First-principles data

NbWO4 (niobium tungsten oxide) (I-4m2) by PBEsol (remark: doubtful: it includes the strain energy of another functional's geometry) -> energy of formation -2.27 eV per atom